Simulation summary

1. cubic strontium iodide (Fm-3m, No. 225), (001) plane strained biaxially by +1.5%: PBE hole conductivity effective mass (directional harmonic mean) 0.631 m₀, E_strained − E_unstrained 2.245 meV per atom, direction-averaged in-plane stress σip (positive for tension) 0.765 GPa
2. Ba2TiSnO6 (Amm2), +1.6% uniaxial strain along [001]: PBEsol (remark: doubtful) hole conductivity effective mass (directional harmonic mean) 1.093 m₀
3. InYSc2N4 (Pmm2): AM05 hole conductivity effective mass (directional harmonic mean) 0.368 m₀
4. orthorhombic iron disulfide, (001) plane strained biaxially by -1%: PBEsol (remark: doubtful) hole conductivity effective mass (directional harmonic mean) 0.840 m₀
5. ScSbSeTe2 (P21/m), -3% biaxial strain in the (001) plane: PBEsol hole conductivity effective mass (directional harmonic mean) 0.552 m₀
6. tetragonal ZrAl2SrO6 (P4/mmm, No. 123), under an applied pressure of 8 GPa: r2SCAN hole conductivity effective mass (directional harmonic mean) 0.792 m₀
7. AlGaN2 (P3m1), -1% uniaxial strain along [1-100]: TASK hole conductivity effective mass (directional harmonic mean) 0.638 m₀
8. monoclinic Ge4SSe3 (Pm, No. 6), +3.6% (001) biaxial strain, out-of-plane dimension fixed: rev-vdW-DF2 hole conductivity effective mass (directional harmonic mean) 0.635 m₀, E_strained − E_unstrained 15.75 meV per atom, direction-averaged in-plane stress σip (positive for tension) 2.854 GPa